First-principles data

[PBE0-D3(BJ)] gaseous SnCl2(CO): interatomic distance between the central tin atom and the chlorine atom of the ligand = 2.386 Å, interatomic distance between the central tin atom and the carbon atom of the ligand = 2.808 Å, IAO partial charge of the central Sn atom = 0.73 e, central-atom Sn charge from Bader charge analysis = 1.22 e
[r2SCAN ΔSCF on r2SCAN+rVV10 geometries] bare CoSi2(111), ending in a Si-Co-Si trilayer, Co atom (in C4CoO4; bonded to 4 C, and to Si of the surface; Co-C 1.76 to 1.83 Å, Co-surface Si 2.46 Å) of reacted Co2(CO)8 (split into 2 × C4CoO4 (on Co and Si)), coverage 0.91 per nm² (remark: its lab check passed, but had no case like this; other products may be lower; less sure for a transition metal in a compound): EB(Co 2p3/2) − EB(substrate Co 2p3/2) = 1.69 eV, initial-state contribution to the substrate-referenced cobalt 2p3/2 binding-energy shift = 1.69 eV, final-state term of ΔEB(Co 2p3/2) relative to the substrate peak = 0.00 eV
[r2SCAN+rVV10] α-cristobalite SiO2(101) surface with 4.9 single silanol groups per nm², Hf atom (in C9H24HfN3; bonded to 3 N, and to 2 O of the surface) of the adsorbed product of the step O-H* + Hf(NEtMe)4 → O-Hf(NEtMe)3* + HNEtMe, coverage 0.61 per nm² (remark: the product may have lower forms): smallest bond length d(Hf–N) = 2.03 Å, longest Hf–N bond length = 2.11 Å, minimum Hf–O bond distance to the substrate = 1.99 Å, Hf-O bond length to surface (max) = 2.53 Å, height h above the top non-H atom of the adsorbate-free slab = 1.4 Å
[rev-vdW-DF2] C in place of one Ir atom 1.8 Å below the Ir(100) surface, C relaxes off the site (remark: this method missed its lab check on pure metals; the real surface reconstructs, unlike this one): ΔE for host + CH4(g) → host with C in place of one Ir + 2 H2(g) + Ir(s) = 2.02 eV, segregation energy relative to the equivalent site 3.8 Å below the surface (negative if this site is favored) = -2.40 eV
[RPBE on rescaled rev-vdW-DF2 geometries] one iodine atom incorporated in MnP-type RhSi at the silicon lattice site 1.4 Å below the (011) surface terminated by silicon, axes b < a < c (remark: the same calculation in rev-vdW-DF2 missed its lab check on pure metals; metastable, as the impurity lies over 1 eV lower away from the site; reference state: a whole plane shifted sideways, so it may depend on the slab's size): segregation energy relative to the equivalent site 4.2 Å below the surface (negative if this site is favored) = -0.11 eV
[DFT-r2SCAN] cubic zinc monoselenide in F-43m, ISF lying in the (111) plane, under 3% compressive strain along the plane's normal, counting the work against that constant stress: expansion normal to the fault plane = 0.033 Å, change in electron potential energy across the fault in the direction of the cation face = 0.017 eV
[rev-vdW-DF2//r2SCAN+rVV10] HfF4 in amorphous form, reaction Hf* + PMe3(g) → Hf(PMe3)* at a top Hf atom (originally bonded to 6 F), 1.39 nm² cell (remark: not checked against measurements; one site of one small amorphous model): reaction energy for uptake of the ligand = -1.39 eV
[ωB97M-V//ωB97X-D3(BJ)] gas-phase dissociation CuF(dmap)⁻ → CuF + dmap⁻, dmap: 1-dimethylamino-2-propoxo (remark: not checked against measurements): dissociation energy D_0 = 3.41 eV
[scalar-relativistic r2SCAN] an isolated pair of neutral Ag and Cs atoms, lowest electronic state found, the interaction energy over the bare nuclei's repulsion (remark: not checked against measurements): ratio of the interatomic potential to the unscreened nuclear Coulomb repulsion at 0.8 Å = 0.0155, ratio of the interatomic potential to the unscreened nuclear Coulomb repulsion at 0.9 Å = 0.0111, ratio of the interatomic potential to the unscreened nuclear Coulomb repulsion at 1 Å = 0.00773, ratio of the interatomic potential to the unscreened nuclear Coulomb repulsion at 1.1 Å = 0.00539, ratio of the interatomic potential to the unscreened nuclear Coulomb repulsion at 1.2 Å = 0.00377, ratio of the interatomic potential to the unscreened nuclear Coulomb repulsion at 1.3 Å = 0.00266
[ωB97M-V//ωB97X-D3(BJ)] B(OH)⁺ + F + 2e⁻ channel in electron ionization of gaseous BF(OH) (remark: not checked against measurements): 0 K thermochemical threshold energy = 14.68 eV
[transition-state theory on rev-vdW-DF2//r2SCAN+rVV10 (no better than guessing on published processes)] bare TiN(100) surface versus an amorphous SiO2 surface with 4.1 OH per nm², initial uptake of WCl5 after the inhibitor butanethiol (100 Pa; a full layer wherever it stays), precursor at 10 Pa (remark: this method missed its lab check on sticking probabilities; first steps on ideal surfaces, not a film's selectivity; one patch of a glass that a learned potential made; the limits are for a further step that takes 1 s or no time; the slab has a lower form; this approach missed its lab check on selectivity; uptake on TiN(100) is rough): lower-bound estimate of the decadic logarithm of the uptake-rate ratio of TiN(100) to SiO2 at 250 °C = -29.9, lower-bound estimate of the decadic logarithm of the uptake-rate ratio of TiN(100) to SiO2 at 400 °C = -26.5, lower-bound estimate of the decadic logarithm of the uptake-rate ratio of TiN(100) to SiO2 at 550 °C = -24.4, upper limit of the base-10 logarithm of the uptake rate on TiN(100) relative to SiO2 at 250 °C = -26.9, upper limit of the base-10 logarithm of the uptake rate on TiN(100) relative to SiO2 at 400 °C = -21.2, upper limit of the base-10 logarithm of the uptake rate on TiN(100) relative to SiO2 at 550 °C = -17.5
[RPBE on rescaled PBEsol geometries] nickel disilicide, close-packed B-type step (triangular microfacet) on the (111) surface, fluorite structure, unreconstructed, terrace ending in a whole Si-Ni-Si layer, one layer high, from the vicinal (553) surface with terraces 14.3 Å wide, lowest-energy edge termination in PBEsol at midway chemical potentials, whose least coordinated atom is Ni with 6 neighbours, stoichiometric (remark: rough, as it depends on the slab's thickness; such dipoles came out smaller than the few measured ones): electric dipole moment of one repeat length of step (positive for work function change ΔΦ < 0) = -0.102 D
[B3LYP-D4/C-PCM] transition state 2 of the aqueous-phase Si(OSiH3)F2-OSiH3 + HF reaction (Si–O scission, cluster model of SiO2), 2 further explicit waters, etchant at 1 mol/L, associative path; at this point: H transfer: silicon–oxygen separation along the bond to the leaving group = 1.813 Å, imaginary frequency (absolute value) = 542 1/cm
[RPBE-D3//r2SCAN+rVV10] NH3 on the clean rutile GeO2(110) surface, coverage 0.93 per nm², intact (remark: depends on the slab's thickness): adsorption energy, negative when adsorption is favourable = -1.59 eV
[r2SCAN+rVV10] fluorinated bixbyite In2O3(111), with 10.1 F per nm², surface O atom (bonded to 3 In; 1.4 Å below the surface's top heavy atom; one of 3 alike) (remark: one of several forms of this termination): smallest bond length d(O–In) = 2.05 Å, longest O–In bond length = 2.17 Å
[DFT-PBEsol] Pt_3 on TiN(111):F, with F in all sites of the next N layer, lowest form found, including any reaction with the surface (remark: the same calculation in r2SCAN+rVV10 missed its lab check; may include a change of the surface itself; it reacts with the surface, and a lower structure may well be missing; the program warned about an electronic state; an idealized termination): Eb/n relative to isolated gas-phase atoms (positive = bound) = 4.47 eV
[rev-vdW-DF2] ScI3* → ScI2* + I* on the Sc/Si-terminated ScSi(010) surface (lattice constants c < a < b): TS Sc···I distance (bond cleavage) = 5.83 Å, transition-state imaginary-mode wavenumber with immobile slab atoms, sign dropped = 11 1/cm, net QTAIM charge on the adsorbate in the transition state = -0.95 e, ZPE correction to Ea,fwd = -0.01 eV
[DFT-r2SCAN] amorphous phase of In-Ga-Zn-O with 1:1:4 cation stoichiometry, O atom (bonded to 2 In and 1 Zn; 3.05 Å from the defect) at an O vacancy holding two H (charge 0; as two H on metals; the missing O was bonded to 1 In and 3 Zn; nearest metals Zn at 1.9 Å, Zn at 2.1 Å, Zn at 2.3 Å, In at 2.6 Å and Zn at 3.1 Å) (remark: such values missed their lab check; a learned potential made the glass): C_Q(¹⁷O) = 5.34 MHz, EFG asymmetry parameter η = 0.80
[rev-vdW-DF2] Cp-covered Si-terminated Mo3Si(110), 2.03 nm² cell (remark: not checked against measurements): integral formation energy per adsorbate at 3.9 nm⁻², CH4(g)/H2(g) references = 5.52 eV, integral formation energy per adsorbate at 4.4 nm⁻², CH4(g)/H2(g) references = 5.65 eV, integral formation energy per adsorbate at 4.9 nm⁻², CH4(g)/H2(g) references = 5.84 eV, integral formation energy per adsorbate at 5.9 nm⁻², CH4(g)/H2(g) references = 6.10 eV
[DFT-r2SCAN] amorphous form of InGaZnO4, Zn atom (bonded to 4 O; 3.79 Å from the defect) at an O vacancy holding one H (charge -1; as H on metal; the missing O was bonded to 1 In, 1 Ga and 1 Zn; nearest metals Ga at 1.4 Å, In at 1.7 Å, Zn at 2.2 Å, Zn at 3.3 Å and In at 3.5 Å) (remark: such values missed their lab check; a learned potential made the glass; metals trap two of the electrons, and in HSE06 such forms are almost never as stable as charge +1): ⁶⁷Zn C_Q = 17.5 MHz, EFG asymmetry parameter η = 0.44
[PBEsol ΔSCF on r2SCAN+rVV10 geometries] bare α-Al2O3(0001), F atom (bonded to Al of the surface; one of 3 alike) of reacted NF3 (split into NO (with O from the slab, with no bond to the surface) and 3 × F (on Al)), coverage 0.73 per nm² (remark: not checked against measurements; other products may be lower): F 1s core-electron binding energy shift (ΔCEBE) relative to F bound to N in an isolated NF3 molecule = -5.38 eV
[ωB97M-V//ωB97X-D3(BJ)] gas-phase dissociative electron attachment e⁻ + MoCl(OMe) → Mo(OMe) + Cl⁻ (remark: not checked against measurements): 0 K thermochemical threshold energy = 0.75 eV
[rev-vdW-DF2] CoSi(100) slab with Co/Si termination carrying adsorbed Co(CH3C(O)CHC(CH2)O): net Bader charge of the adsorbate = -0.98 e, adsorption-induced work function shift Δφ for a surface area of 1.17 nm² per adsorbate = -0.37 eV, highest adsorbate normal-mode frequency (harmonic approximation) = 3063 1/cm
[rev-vdW-DF2//r2SCAN+rVV10] otherwise clean Si(001)-2×1, with one P atom just under the site, reaction PH2* → PH* + H* (decomposition of an adsorbed fragment; the group's H moves to a surface Si atom that is two bonds from its site, and its P atom bonds to a surface Si atom that is two bonds from its site) at the two atoms of one dimer (Si-PH2 and Si-H), 2.36 nm² cell (remark: r2SCAN+rVV10 missed its lab check on barriers; a bare dimer is flat rather than buckled in some state): activation energy = 0.80 eV, activation energy for the back reaction = 0.93 eV